{"compound": "Ag3Ni2O6Pt", "space_group": "No. 12", "method": "PBEsol", "softest optical mode frequency at q = 0 (negative if unstable) [1/cm]": 84.51}